DFT results

12R-CrNaCs2F6, (01-12) surface plane, Cs-terminated, with F beneath, from the bulk band edges by HSE => EA 0.22 eV
Al2C3N6 [R-3c], Si_N defect by r²SCAN with HSE06 band edges (remark: further charges may be stable) => PL band width W(300 K) for hole capture by the -1 state 0.63 eV
h-BN [P63/mmc], C_B–N_B center by HSE (remark: some electrons of C_B–N_B(-2) may be the host's own; shallow levels aren't counted) => lowest stable charge state -2 e
Pd3Te2 [R32], (11-20) surface plane, terminated by half a plane of Pd, with 2 Te beneath and, on the other side, terminated by half a plane of Pd, with 2 Pd beneath by r²SCAN => mean E_surf 0.82 J m⁻², tensile surface stress averaged over both faces and all in-plane directions 0.3 N/m
Al5As3S3 [Pmm2], As_Al defect, site 1a at 0 0 0 by r²SCAN with HSE06 band edges (remark: further charges may be stable) => ZPL of the conduction-band-to-defect transition (initial charge state +1) 1.26 eV, relaxation energy for electron capture in charge state +1 0.23 eV, mean phonon energy Eph for capture of an electron by the +1 charge state 36 meV, lower bound on the Huang–Rhys factor S for electron capture in charge state +1 6.3, classical barrier height Eb for radiationless electron capture at defect charge +1 1.16 eV, Eem (radiative e⁻ capture, initial charge +1) 1.03 eV
ZnSrPF [P4/nmm], F_P defect, in the growth that favours it most by r²SCAN with HSE06 band edges (remark: further charges may be stable) => defect formation energy E^f for a mid-gap Fermi level 1.83 eV
GaCdSbSe [R3m], (10-11) surface plane, Cd-terminated, with Sb beneath and, on the other side, Se-terminated, with Ga beneath by r²SCAN+rVV10 => mean E_surf 0.75 J m⁻², tensile surface stress averaged over both faces and all in-plane directions 0.1 N/m
Mg3ZnO4 [Pmmm], Cl on O's site, site 2s at 0.5 0 0.24, in the growth that favours it most by r²SCAN with HSE06 band edges => formation energy at the VBM for charge state +1 0.12 eV, formation energy at the VBM for charge state 0 4.97 eV
TlNdS2 [R-3m], Co on Nd's site by r²SCAN+rVV10 with HSE06 band edges (remark: further charges may be stable) => ZPL of the conduction-band-to-defect transition (initial charge state -1) 1.18 eV, relaxation energy for electron capture in charge state -1 0.84 eV, mean phonon energy Eph for capture of an electron by the -1 charge state 10 meV, lower bound on the Huang–Rhys factor S for electron capture in charge state -1 80.4, classical barrier height Eb for radiationless electron capture at defect charge -1 0.04 eV
InZn2AgS4 [I-42m], (001) surface plane, terminated by half a plane of Zn, with 2 S beneath by r²SCAN => Zn surface-atom displacement along the outward normal, referenced to the slab center -1.12 Å
Mg7NiO8 [P4/mmm], (100) surface, ending in Mg3NiO4 over Mg4O4, from the bulk band edges by HSE => EA 0.51 eV
IrMoTa6 [I4/mmm], (114) surface plane, IrMoTa6-terminated, with IrMoTa6 beneath by r²SCAN => E_vac − EF 4.70 eV
chalcopyrite ZnSiAs2 [I-42d], As_Zn defect, in the growth that favours it most by r²SCAN with HSE06 band edges => defect formation energy E^f for a mid-gap Fermi level 1.97 eV
CuxAg1−xGaSe2 (x = 0.375) [I-42d], random substitutional alloy by r²SCAN => average Cu–Se nearest-neighbor distance 2.44 Å, average Ag–Se nearest-neighbor distance 2.63 Å
Ag3AuSeS [I213], Sr on Ag's site, site 12b at 0.86 0 0.25 by r²SCAN with HSE06 band edges => (0/+) defect level above the top of the valence band 1.00 eV, donor ionization energy (0/+) 0.01 eV
SrRuTaO6 [P312], (0001) surface, ending in half a plane of Sr over 3 O, from the bulk band edges by r²SCAN => EA 2.61 eV